Calculated properties

a-InGaZnO<sub>4</sub> (low density, 5.53 g/cc), O atom (bonded to 2 In and 1 Zn; 3.05 Å from the defect) at an O vacancy holding two H (charge +2; as one H on metal and a hydroxyl; the missing O was bonded to 3 In and 1 Ga; nearest metals Ga at 1.9 Å, In at 2.3 Å, In at 2.4 Å, In at 2.6 Å and In at 3.5 Å) by LAK on r2SCAN geometries (remark: such values missed their lab check; a learned potential made the glass; includes a lasting rearrangement of the glass) -> NQCC C_Q for ¹⁷O 3.43 MHz